| formula | system | method | remark | result |
|---|---|---|---|---|
| AlMe2Cl adsorbed on α-cristobalite SiO2(101) with 4.9 single silanols per nm² | adsorbed without dissociation, 0.61/nm² | ωB97M-V//r2SCAN+rVV10 | the same calculation in r2SCAN+rVV10 missed its lab check; counts from the monomer, though the vapour can be largely dimers | adsorption energy (negative if bound) -1.39 eV |
| atomic H adsorbed on Si(100)-(2×1), with one Cl on each dimer atom | coverage 0.85 per nm² | rev-vdW-DF2//r2SCAN+rVV10 | not checked against measurements; a bond of the surface opens | adsorption energy (negative if bound) -1.34 eV; adsorption energy (against half a free H2 molecule) 1.09 eV |